Calculated properties

the (11-20) Cu2Co surface in P-6m2 (4.9 Å thick film) was studied in r2SCAN meta-GGA, where its workfunction equals 4.42 eV.

Within PET-OMAD-S (machine-learned potential), the (100) ordered InP0.6Sb0.4 surface in C2 (9.7 Å thick film) is found to have a specific surface energy of 0.69 J/m2.

Within PET-OMat-S (machine-learned potential), Si_Ga in GaIr3Y2 in P63/mmc (1 of 6 replaced) is found to have a substitutional energy of -0.69 eV.

the (010) IrCs3F6 surface in C2/m (6.4 Å thick film) was studied in DFT (PBEsol), where its specific surface energy equals 0.21 J/m2.

Within r2SCAN meta-GGA, Ge_Al (site 3 of 4) in Al4GaP2As3 in Cm (1 of 12 replaced) is found to have an a of 13.13 Å, a unit-cell edge length b of 3.974 Å, a cell parameter along the c axis of 9.658 Å, an avg. dopant–NN distance (4 neighbors) of 2.477 Å and a relative change in mean atomic volume of 0.424 %.

Within OFR2, Ti4Al5 in I4/mmm (remark: doubtful: it includes the strain energy of another functional's geometry) is found to have a ΔHf of -0.38 eV atom⁻¹.

BiLa6As3Te2 in P-1 was studied in r2SCAN+SOC, where its mean density of states in a window of roughly ±0.4 eV centred on EF equals 0.383 states/eV per atom.

P_N (next to 4 Ga) in ordered In0.6Ga0.4N in I-4m2 (1 of 25 replaced) was studied in AM05 (remark: doubtful: it includes the strain energy of another functional's geometry), where its substitutional energy equals 1.31 eV.

Ga5NP4 in Imm2 was studied in GFN1-xTB (tight binding), where its bulk modulus K equals 71 GPa.

Within DFT-LDA, V_Rh⁰ in Zn6CuRh in Pmm2 (32-atom cell, chemical potentials of the pure elements) (remark: doubtful: it includes the strain energy of another functional's geometry) is found to have a formation enthalpy of 2.34 eV.

Within vdW-DF, a sheet of IrLi2Cl6 in R-3 (1-layer-thick film) (remark: doubtful: the smearing may have much effect on the result) is found to have a magnetic moment of 0.10 μB per atom.

Within BEEF-vdW, the (100) CuPd2Sc surface in I4/mmm (6.0 Å thick film) (remark: doubtful: it includes the strain energy of another functional's geometry) is found to have a specific surface energy of 1.49 J/m2.

Within rev-vdW-DF2, Sb_Ir⁰ (site 3 of 3) in SnIr4Sr2Sb3 in P-4m2 (supercell of 30 atoms) is found to have a mean density of states in a window of roughly ±0.4 eV centred on EF of 0.566 states/eV per atom.

the (11-20) Pt2Te surface in P63/mmc (7.8 Å thick film) was studied in r2SCAN meta-GGA, where its specific surface energy equals 1.09 J/m2.

Within r2SCAN meta-GGA, Mg substituting for In (4-fold site) in In2Ga2N3As in R3m (1 in 8) is found to have a mean density of states in a window of roughly ±0.4 eV centred on EF of 0.062 states/eV per atom.

Cd_Sb (4-fold site) in Cu2LaSb2 in Cmme (1 of 12 replaced) was studied in r2SCAN meta-GGA, where its substitutional energy equals -0.09 eV.

Within HSE06 hybrid DFT, the (010) RbSbF3Br surface in P-1 (13.6 Å thick film) is found to have a calculated VBM–CBM gap of 4.91 eV.

Within BEEF-vdW, the (110) surface of Ca2NiCuSn4 in Amm2 (7.8 Å film) (remark: doubtful: it includes the strain energy of another functional's geometry) is found to have a specific surface energy of 0.69 J/m2.

Pd5Ni7 in C2/m was studied in MEAM (force field), where its bulk modulus K equals 187 GPa.

Within DFT-LDA, the (010) surface of Ti2N2O in Cmc21 (6.0 Å film) (remark: doubtful: it includes the strain energy of another functional's geometry) is found to have a specific surface energy of 1.56 J/m2.

Within HSE06 hybrid DFT, Pt_Rh (site 2 of 2) in RhNb in P2/m (1 of 12 replaced) is found to have a mean density of states in a window of roughly ±0.4 eV centred on EF of 0.693 states/eV per atom.

Ba2CuAsO in P21/m was studied in r2SCAN meta-GGA, where its cell volume per atom equals 24.6 Å³/atom.

Within r2SCAN meta-GGA, Ag_Nb in Nb3Te4 in P63/m (1 of 12 replaced) is found to have a mean density of states in a window of roughly ±0.4 eV centred on EF of 0.411 states/eV per atom.

Sc2Zn2Sn in P4/mbm was studied in DFT (PBEsol) (remark: doubtful), where its mean density of states in a window of roughly ±0.2 eV centred on EF equals 0.511 states/eV per atom.

Sb_Mg (11-fold site) in Mg9Si5 in P63/m (1 of 18 replaced) was studied in r2SCAN meta-GGA, where its a equals 7.186 Å, its cell parameter along the c axis equals 12.33 Å, its avg. dopant–NN distance (11 neighbors) equals 3.164 Å and its relative change in mean atomic volume equals 1.593 %.

Within PET-MAD-S 1.6 (machine-learned potential), Ru2GeSi in P21 is found to have a ΔHf of -0.45 eV atom⁻¹.

In the lab, La3B2N4 (Immm) shows a density of 6.42 g/cm³ (orthorhombic, calculated from X-ray cell, X-ray diffraction). La3B2N4 in Immm was studied in r2SCAN meta-GGA, where its a equals 3.632 Å, its unit-cell edge length b equals 6.420 Å, its cell parameter along the c axis equals 11.00 Å, its crystallographic density Dx equals 6.401 g/cm^3, its ⟨dNN⟩ equals 1.854 Å and its minimum interatomic distance equals 1.476 Å.

the (100) AlZn2Cu5 surface in I4/mmm (5.6 Å thick film) was studied in DFT (PBEsol), where its specific surface energy equals 1.64 J/m2.

Sn4Mo3ReW4 in Amm2 was studied in DFT (PBEsol), where its cell volume per atom equals 18.3 Å³/atom.

Rh3Li2NaS6 in R-3 was studied in SOGGA, where its cell volume per atom equals 16.0 Å³/atom.

Within DFT (PBEsol), Zr2N in I41/amd is found to have a mean density of states in a window of roughly ±0.2 eV centred on EF of 0.409 states/eV per atom.

the (100) PtCoZr4 surface in I422 (13.0 Å thick film) was studied in r2SCAN+rVV10, where its mean density of states in a window of roughly ±0.2 eV centred on EF equals 1.165 states/eV per atom.